1. Fe2RhCu (space group Cmmm): r²SCAN DOS at EF 0.56 per eV per atom
2. MgIrCl6 (space group C2): r²SCAN+rVV10 DOS at EF 0.61 per eV per atom
3. GaCr2Ti2S8 (space group Imm2): r²SCAN DOS at EF 0.061 per eV per atom
4. Zr3S (space group Cmcm): r²SCAN DOS at EF 0.50 per eV per atom
5. Sr2IrPdGa4 (space group Amm2): r²SCAN DOS at EF 0.47 per eV per atom
6. LiYb2InGe2 (space group Pnma): r²SCAN DOS at EF 0.16 per eV per atom
7. BaPt2Al (space group Pmmn): r²SCAN DOS at EF 0.36 per eV per atom
8. LiPuIr (space group P4/nmm): r²SCAN DOS at EF 0.82 per eV per atom